First-principles data

Compound; System; Theory; Remark; Energy relative to bulk rutile (P42/mnm) and isolated H2O at 0 K [meV per cation]
free-standing (101)-cut membrane of rutile-structured TiO2 (P42/mnm) comprising 6 cationic layers; 2×1 cell, with 5 H2O taken up on each face per 50 Å² cell; one-shot HSE06 on r²SCAN+rVV10 orbitals and geometries; "not checked against measurements; these methods wrongly put other TiO2 phases below rutile"; -96.5